ZrGe (P63/mmc) was studied in WC (remark: doubtful: it includes the strain energy of another functional's geometry), where its energy relative to the Fm-3m structure equals 193.2 meV/atom.
Within GGA-PBEsol, trigonal Cs<sub>2</sub>HfBr<sub>6</sub> (P-3m1) is found to have an energy relative to the Fm-3m structure of 18.38 meV/atom.